Computed values

Task: estimate the r2SCAN+rVV10 result for the etch step (*Ge)(*Si)(*SiI)GeI → (*Ge)(*Si)GeI2 + *Si (I moving from its neighbour; once the site has reacted with 1 I2) on bare Si$_{0.5}$Ge$_{0.5}$(100) in the p(2×2) buckled-dimer reconstruction (1.22 nm² cell) (remark: one random arrangement of the alloy; other bonds change too; the saddle covers only a later part of the step).
Answer: Ge-I distance at the transition state (a bond that the reaction forms) 2.62 Å and silicon–iodine separation in the transition state for the bond that breaks 3.23 Å